Relaxed structures from a DFT study of interstitial H in amorphous In-Ga-Mg oxide (In:Ga:Mg = 1:1:1)

They can include metastable forms and reference structures, such as a clean host or a free molecule. Learned potentials proposed many of the starting structures, and made any amorphous part.

A periodic cell (Ga22HIn22Mg22O88, charge -1), relaxed in HSE06:
155
Lattice="12.5103 0 0 0 12.5103 0 0 0 12.5103" pbc="T T T"
O 7.021 7.241 0.103
O 12.414 4.802 0.158
Ga 12.171 9.645 0.244
Ga 11.993 3.031 0.345
O 10.145 2.863 0.38
O 2.323 2.963 0.396
O 3.139 0.002 0.455
Ga 8.912 10.244 0.618
Mg 6.826 2.177 0.721
O 7.227 4.263 0.714
O 10.057 8.811 0.718
O 5.94 0.314 0.889
O 0.518 8.11 0.934
Mg 9.318 1.112 0.99
In 2.809 8.059 0.997
O 4.892 8.647 1.178
In 5.69 10.729 1.23
O 9.793 11.768 1.182
O 5.062 2.867 1.348
O 9.819 6.088 1.368
Mg 0.169 6.193 1.581
Mg 1.62 11.512 1.634
O 7.468 9.886 1.743
O 0.033 2.053 1.861
In 9.147 4.195 1.857
Mg 6.703 7.965 1.925
O 2.254 6.394 2.006
O 12.335 10.571 2.009
In 4.443 0.982 2.165
O 8.169 2.15 2.156
O 2.366 9.698 2.205
Mg 1.807 2.788 2.28
In 5.962 4.689 2.297
Mg 10.093 7.808 2.462
Ga 10.781 11.264 2.65
Mg 0.538 8.851 2.939
O 4.738 11.383 2.967
O 2.69 1.275 3.084
O 5.859 6.645 3.118
O 11.823 7.144 3.296
O 8.286 7.838 3.255
O 10.551 3.458 3.361
Ga 11.615 1.963 3.458
O 1.479 4.275 3.504
O 4.308 4.414 3.515
O 7.714 4.573 3.479
Ga 2.811 5.53 3.494
O 10.204 9.774 3.561
Ga 3.366 10.29 3.598
O 10.775 0.3 3.667
Ga 7.557 1.753 3.807
O 7.753 12.381 3.811
O 5.697 1.877 3.948
Ga 7.812 6.298 4.128
Mg 8.236 9.624 4.171
O 2.022 11.438 4.206
Mg 6.076 11.681 4.445
O 3.913 9.036 4.746
Ga 4.787 3.228 4.838
O 0.823 9.074 4.907
Ga 11.318 6.523 4.976
In 5.093 7.258 5.035
In 2.836 0.651 5.115
O 0.04 2.04 5.065
O 9.477 5.95 5.096
O 3.083 6.461 5.054
O 8.656 2.184 5.224
O 6.598 9.998 5.248
In 9.256 12.478 5.22
In 9.944 3.901 5.295
Mg 11.067 9.584 5.358
O 3.173 2.619 5.537
In 1.149 3.768 5.472
O 4.576 12.079 5.646
O 11.932 4.943 5.685
O 6.964 6.777 5.675
Ga 1.182 10.775 5.754
O 9.312 10.486 5.978
In 2.318 8.112 6.132
O 11.091 7.857 6.215
Mg 4.686 9.993 6.343
O 11.977 11.037 6.325
O 5.416 3.955 6.376
O 1.541 0.096 6.721
O 7.365 0.236 6.72
Mg 12.22 0.952 6.679
Mg 8.606 6.839 6.839
O 10.289 0.558 6.91
O 2.545 10.112 6.907
O 4.588 8.004 7.039
Mg 7.57 10.424 7.018
Ga 5.571 0.18 7.129
O 2.177 4.264 7.193
O 9.809 3.525 7.32
Mg 3.778 3.148 7.4
In 8.65 1.761 7.614
O 1.254 7.342 7.813
O 7.938 8.508 7.798
O 5.688 10.899 7.79
In 10.474 11.156 7.839
O 4.485 1.365 7.924
Ga 6.361 4.229 7.943
O 9.946 6.221 8.146
O 7.306 5.778 8.186
In 11.586 7.429 8.22
O 12.149 2.185 8.333
Ga 1.597 5.536 8.266
In 6.129 7.625 8.353
Ga 11.202 3.794 8.467
In 2.152 11.561 8.46
O 7.057 2.674 8.582
O 12.444 5.119 8.838
O 8.587 11.074 8.755
O 4.744 4.046 8.99
O 10.899 9.322 8.993
Mg 5.421 1.965 9.51
Ga 8.866 5.735 9.534
O 11.609 11.876 9.532
O 9.459 1.408 9.596
Ga 5.537 10.893 9.632
In 8.691 9.16 9.705
O 1.314 9.884 9.691
O 3.736 11.335 9.743
O 1.577 0.561 9.815
Ga 12.277 1.079 9.787
O 2.546 5.998 9.771
Mg 1.827 7.896 9.899
O 6.308 9.222 9.904
O 6.195 0.068 10.134
O 10.474 4.287 10.144
Ga 4.211 5.393 10.124
O 5.468 6.731 10.172
Ga 12.047 10.219 10.335
O 12.435 7.236 10.385
In 8.279 12.399 10.421
O 7.889 4.625 10.613
O 9.059 7.299 10.556
Mg 12.056 5.312 10.818
In 9.067 2.967 10.959
H 11.988 7.865 10.966
O 4.264 1.948 11.152
O 3.133 8.368 11.444
In 2.784 10.475 11.354
O 8.478 10.535 11.386
O 12.508 1.895 11.456
In 5.44 8.339 11.615
Mg 4.906 0.143 11.714
In 2.069 1.278 11.679
Mg 6.617 5.474 11.78
O 4.974 10.6 11.793
O 4.63 4.927 11.867
O 8.09 1.379 11.954
O 1.11 10.953 12.345
Ga 4.034 3.313 12.404
Mg 9.032 7.196 12.482

A periodic cell (Ga22HIn22Mg22O88, charge -1), relaxed in r2SCAN:
155
Lattice="12.5103 0 0 0 12.5103 0 0 0 12.5103" pbc="T T T"
O 12.449 4.853 0.228
O 7.012 7.201 0.247
O 2.575 12.144 0.217
Ga 11.998 3.089 0.326
O 10.16 2.873 0.394
O 2.313 2.961 0.419
H 1.145 8.032 0.436
O 10.129 8.647 0.481
Ga 9.149 10.26 0.508
Mg 6.849 2.174 0.642
O 7.259 4.256 0.664
O 5.785 0.419 0.795
Mg 9.402 1.08 1.038
O 0.309 7.922 0.98
In 3.554 8.011 1.025
O 10.018 11.756 1.081
O 5.098 2.915 1.369
O 9.787 6.08 1.376
In 6.051 10.907 1.355
O 7.806 9.903 1.718
O 0.052 2.112 1.83
In 9.145 4.185 1.862
Mg 0.33 6.011 1.859
O 2.555 9.681 2.04
O 8.164 2.151 2.12
Mg 6.823 8.051 2.062
In 5.97 4.734 2.244
O 2.326 6.704 2.162
O 5.17 9.139 2.201
Mg 1.868 11.737 2.189
Mg 1.82 2.811 2.295
O 0.193 10.816 2.319
In 4.637 1.114 2.382
Mg 10.178 7.774 2.457
Ga 11.021 11.274 2.562
Mg 0.81 8.971 2.849
O 2.665 1.154 2.912
O 5.924 6.625 3.138
O 4.909 11.618 3.065
O 8.382 7.82 3.326
Ga 3.853 10.048 3.312
Ga 11.627 2.011 3.415
O 10.565 3.51 3.382
O 1.426 4.41 3.418
O 11.851 7.064 3.351
O 10.33 9.758 3.413
O 10.713 0.392 3.491
O 4.263 4.44 3.477
O 7.694 4.514 3.496
Ga 2.83 5.641 3.535
O 7.729 12.485 3.747
Ga 7.576 1.881 3.804
O 5.719 2.005 4.035
Ga 7.822 6.261 4.14
Mg 8.339 9.649 4.146
O 2.296 11.341 4.19
Mg 6.17 11.796 4.634
O 3.912 9.005 4.788
Ga 4.763 3.365 4.879
O 0.856 9.067 4.912
O 0.086 2.048 5
Ga 11.323 6.523 5.028
In 9.32 0.009 5.064
In 2.91 0.613 5.071
O 9.483 5.927 5.124
In 5.121 7.296 5.052
O 8.648 2.218 5.25
O 3.1 6.4 5.181
Mg 11.263 9.555 5.207
O 6.621 10.009 5.247
In 9.973 3.895 5.346
O 3.141 2.632 5.472
In 1.162 3.803 5.452
O 6.964 6.723 5.694
Ga 1.3 10.794 5.694
O 11.94 4.943 5.79
O 9.331 10.508 5.832
O 4.621 12.128 5.766
O 11.08 7.894 6.231
In 2.347 8.138 6.184
O 12.034 11.133 6.163
Mg 4.656 10.024 6.358
O 5.326 3.937 6.479
Mg 12.266 0.921 6.625
O 1.623 0.155 6.703
O 7.296 0.189 6.677
O 10.287 0.614 6.792
Mg 8.624 6.819 6.819
O 2.62 10.174 6.927
Mg 7.548 10.415 6.99
O 4.588 8.008 7.074
Ga 5.559 0.158 7.292
O 2.135 4.243 7.251
Mg 3.701 3.072 7.448
O 9.737 3.572 7.382
In 8.622 1.746 7.564
In 10.414 11.162 7.623
O 7.955 8.493 7.739
O 1.231 7.388 7.877
O 5.599 10.863 7.916
Ga 6.326 4.177 8.028
O 4.265 1.196 8.082
O 9.946 6.204 8.15
O 12.164 2.325 8.238
O 7.319 5.71 8.163
Ga 1.597 5.57 8.297
In 11.571 7.433 8.26
In 6.145 7.573 8.342
In 2.511 11.76 8.432
O 6.926 2.524 8.519
Ga 11.183 3.924 8.464
O 8.573 11.08 8.66
O 12.424 5.259 8.923
O 10.899 9.39 8.904
O 4.688 3.946 9.065
O 11.548 12.034 9.236
O 9.463 1.436 9.545
Ga 8.836 5.676 9.518
O 1.389 9.984 9.505
Mg 5.336 1.892 9.597
In 8.67 9.148 9.648
Ga 12.235 1.192 9.667
O 1.49 0.509 9.816
O 2.538 6.057 9.815
Ga 5.522 10.79 9.798
O 6.38 9.132 9.903
Ga 12.151 10.428 9.863
Mg 1.652 7.917 9.996
O 6.17 0.037 10.141
Ga 4.182 5.37 10.146
O 3.714 11.288 10.108
O 10.452 4.358 10.182
O 5.526 6.623 10.152
In 8.278 12.398 10.36
O 7.818 4.526 10.548
O 8.931 7.253 10.538
O 12.197 7.459 10.634
Mg 11.989 5.477 10.917
In 9.099 2.945 10.975
O 4.145 1.818 11.223
O 8.681 10.536 11.289
O 12.449 2.001 11.359
In 2.155 10.505 11.504
In 1.974 1.346 11.641
Mg 6.586 5.453 11.74
In 5.51 8.277 11.657
O 12.3 10.288 11.682
Mg 4.701 12.423 11.69
O 2.25 8.491 11.806
O 4.631 4.849 11.866
O 5.336 10.492 11.941
O 8.162 1.305 11.971
Ga 11.77 8.579 12.09
Ga 4.031 3.252 12.421
Mg 8.941 7.077 12.468

A periodic cell (Ga22HIn22Mg22O88, charge -1), relaxed in HSE06:
155
Lattice="12.5103 0 0 0 12.5103 0 0 0 12.5103" pbc="T T T"
O 12.445 4.847 0.216
O 7.002 7.204 0.24
O 2.554 12.124 0.207
Ga 11.997 3.082 0.323
O 2.319 2.938 0.422
O 10.157 2.873 0.385
H 1.148 8.06 0.441
O 10.127 8.65 0.479
Ga 9.151 10.267 0.5
Mg 6.844 2.176 0.653
O 7.244 4.253 0.681
O 5.779 0.414 0.802
Mg 9.387 1.086 1.018
O 0.317 7.936 0.983
In 3.544 8.009 1.014
O 10.006 11.763 1.099
In 6.033 10.896 1.337
O 5.091 2.914 1.377
O 9.764 6.077 1.367
O 7.788 9.907 1.676
O 0.042 2.126 1.843
Mg 0.344 6.03 1.827
In 9.145 4.183 1.858
O 8.164 2.146 2.123
O 2.352 6.655 2.12
Mg 6.822 8.057 2.058
O 2.551 9.663 2.06
O 5.163 9.136 2.194
Mg 1.873 11.734 2.194
Mg 1.82 2.79 2.297
In 5.982 4.728 2.265
O 0.19 10.838 2.326
In 4.647 1.111 2.389
Mg 10.172 7.766 2.447
Ga 11.014 11.284 2.575
O 2.683 1.143 2.913
Mg 0.795 9.006 2.852
O 5.938 6.626 3.139
O 4.91 11.609 3.053
O 11.843 7.05 3.33
O 8.384 7.832 3.323
Ga 3.859 10.039 3.311
Ga 11.616 2.007 3.425
O 10.543 3.493 3.387
O 1.463 4.383 3.435
O 10.339 9.761 3.425
O 10.72 0.383 3.527
O 4.292 4.454 3.498
O 7.71 4.531 3.487
Ga 2.842 5.631 3.525
Ga 7.586 1.877 3.811
O 7.734 12.492 3.778
O 5.729 2.015 4.022
Ga 7.824 6.273 4.136
Mg 8.362 9.634 4.184
O 2.296 11.347 4.197
Mg 6.171 11.767 4.613
O 3.936 9.017 4.796
Ga 4.762 3.352 4.883
O 0.867 9.069 4.91
O 0.084 2.047 5.006
Ga 11.318 6.518 5.008
In 9.316 0.012 5.087
In 2.921 0.602 5.082
O 9.478 5.933 5.131
O 3.11 6.435 5.149
In 5.125 7.3 5.051
Mg 11.27 9.558 5.217
O 8.648 2.229 5.257
In 9.966 3.906 5.343
O 6.647 10.01 5.255
In 1.153 3.793 5.447
O 3.146 2.614 5.472
O 11.937 4.936 5.749
O 6.96 6.723 5.685
Ga 1.301 10.792 5.693
O 9.343 10.516 5.846
O 4.64 12.13 5.754
O 11.106 7.886 6.213
In 2.354 8.142 6.177
O 12.043 11.123 6.181
Mg 4.664 10.022 6.366
O 5.323 3.937 6.476
Mg 12.268 0.917 6.625
O 1.63 0.142 6.708
O 7.314 0.207 6.716
O 10.287 0.614 6.801
Mg 8.595 6.811 6.83
O 2.619 10.167 6.925
Mg 7.555 10.421 7
O 4.597 8.008 7.071
O 2.129 4.25 7.23
Ga 5.567 0.159 7.284
Mg 3.7 3.079 7.441
O 9.761 3.567 7.373
In 8.623 1.764 7.571
In 10.418 11.172 7.631
O 7.937 8.493 7.751
O 1.226 7.38 7.86
O 5.603 10.869 7.914
Ga 6.308 4.188 8.025
O 4.295 1.219 8.063
O 7.299 5.72 8.177
O 9.928 6.232 8.159
In 11.566 7.433 8.232
O 12.172 2.308 8.256
Ga 1.587 5.568 8.289
In 6.133 7.587 8.355
In 2.483 11.727 8.436
O 6.939 2.559 8.536
Ga 11.188 3.897 8.478
O 8.586 11.074 8.667
O 12.411 5.258 8.904
O 10.906 9.384 8.89
O 4.675 3.962 9.056
O 11.558 12.029 9.243
O 9.428 1.439 9.549
Ga 8.823 5.706 9.523
O 1.382 9.982 9.506
Mg 5.338 1.898 9.586
In 8.664 9.156 9.646
Ga 12.265 1.176 9.678
O 1.509 0.499 9.825
O 2.523 6.05 9.807
Ga 5.514 10.791 9.795
O 6.367 9.136 9.912
Ga 12.141 10.414 9.861
Mg 1.632 7.904 10.009
O 6.17 0.034 10.138
Ga 4.171 5.375 10.146
O 5.501 6.636 10.148
O 3.707 11.279 10.09
O 10.461 4.338 10.179
In 8.268 12.401 10.358
O 8.929 7.279 10.541
O 7.846 4.561 10.584
O 12.189 7.45 10.641
Mg 11.98 5.472 10.906
In 9.09 2.952 10.971
O 4.148 1.818 11.222
O 8.699 10.553 11.279
O 12.467 1.981 11.371
In 2.158 10.501 11.488
In 1.987 1.332 11.648
In 5.502 8.274 11.659
O 12.294 10.272 11.671
Mg 4.718 12.431 11.682
Mg 6.577 5.45 11.758
O 2.233 8.5 11.806
O 4.625 4.837 11.853
O 5.325 10.501 11.931
O 8.149 1.321 11.963
Ga 11.767 8.57 12.091
Ga 4.033 3.246 12.427
Mg 8.926 7.084 12.466
